reaction HfBr4(g) + e⁻ → HfBr3⁺(g) + Br(g) + 2e⁻ by PBE0-D3(BJ)//ωB97X-D3(BJ) (remark: not checked against measurements) -> thermodynamic threshold energy at 0 K 12.05 eV
gas-phase dissociative ionization e⁻ + B(OMe)3 → B(OMe)2 + OCH3⁺ (rearranged) + 2 e⁻ by B2GP-PLYP-D3(BJ)//ωB97X-D3(BJ) (remark: not checked against measurements) -> thermodynamic threshold energy at 0 K 12.89 eV
the gas-phase dissociative ionization e⁻ + ReO2(OMe) → ReO2⁺ + OCH3 + 2 e⁻ by ωB97M-V//ωB97X-D3(BJ) (remark: not checked against measurements; a ground state's spin is unsure) -> thermodynamic threshold energy at 0 K 14.16 eV
process SnOI2(g) + e⁻ → SnOI(g) + I⁺(g) + 2e⁻ by B2GP-PLYP-D3(BJ)//ωB97X-D3(BJ) (remark: not checked against measurements) -> thermodynamic threshold energy at 0 K 12.28 eV
dissociative ionization of gaseous P(NH2)2 by electron impact to give P(NH2) + NH2⁺ + 2 e⁻ by r²SCAN-D4//ωB97X-D3(BJ) (remark: not checked against measurements; a ground state's spin is unsure) -> thermodynamic threshold energy at 0 K 14.24 eV
gas-phase ion-pair formation e⁻ + SnCl3(OMe) → SnCl2(OMe)⁺ + Cl⁻ + e⁻ by PBE0-D3(BJ)//ωB97X-D3(BJ) (remark: not checked against measurements) -> thermodynamic threshold energy at 0 K 8.33 eV
the gas-phase dissociative ionization e⁻ + CClI2 → CClI⁺ + I + 2 e⁻ by r²SCAN-D4//ωB97X-D3(BJ) (remark: not checked against measurements) -> thermodynamic threshold energy at 0 K 10.26 eV
gas-phase negative ion formation via e⁻ + TeO3 → TeO2⁻ + O by PBE0-D3(BJ)//ωB97X-D3(BJ) (remark: not checked against measurements) -> thermodynamic threshold energy at 0 K -0.56 eV
the gas-phase dissociative electron attachment e⁻ + n-C3F7OCF=CF2 → CF2OCFCF2 + C2F5⁻, parent molecule: perfluoro(propyl vinyl ether) by ωB97M-V//ωB97X-D3(BJ) (remark: not checked against measurements) -> thermodynamic threshold energy at 0 K 2.01 eV
gas-phase ion-pair formation e⁻ + Mo(Me-amd)2 → Mo(Me-amd)⁺ + Me-amd⁻ + e⁻, Me-amd: N,N'-dimethylacetamidinato by r²SCAN-D4//ωB97X-D3(BJ) (remark: not checked against measurements) -> thermodynamic threshold energy at 0 K 8.23 eV
gas-phase dissociative ionization e⁻ + Zr(NMe2)2(OH) → Zr(NMe2)2⁺ + OH + 2 e⁻ by PBE0-D3(BJ)//ωB97X-D3(BJ) (remark: not checked against measurements) -> thermodynamic threshold energy at 0 K 10.90 eV
gas-phase negative ion formation via e⁻ + WOBr4 → WBr4⁻ + O by r²SCAN-D4//ωB97X-D3(BJ) (remark: not checked against measurements) -> thermodynamic threshold energy at 0 K 4.07 eV
gas-phase dissociative ionization e⁻ + 4-FC6H4NH2 → C6H4F⁺ (SMILES Fc1cc[c]cc1) + NH2 + 2 e⁻, parent molecule: 4-fluoroaniline by B2GP-PLYP-D3(BJ)//ωB97X-D3(BJ) (remark: this method's mean absolute error is over its lab check's limit) -> thermodynamic threshold energy at 0 K 12.93 eV
dissociative ionization of gaseous Ni(PF3)4 by electron impact to give Ni(PF3)3 + PF3⁺ + 2 e⁻ by r²SCAN-D4//ωB97X-D3(BJ) (remark: not checked against measurements) -> thermodynamic threshold energy at 0 K 12.83 eV
the gas-phase dissociative ionization e⁻ + GeH → Ge⁺ + H + 2 e⁻ by B2GP-PLYP-D3(BJ)//ωB97X-D3(BJ) (remark: not checked against measurements) -> thermodynamic threshold energy at 0 K 10.45 eV
gas-phase negative ion formation via e⁻ + C2F3I → CFICF⁻ + F, parent molecule: trifluoroiodoethylene by CCSD(T)//ωB97X-D3(BJ) (remark: not checked against measurements) -> thermodynamic threshold energy at 0 K 2.66 eV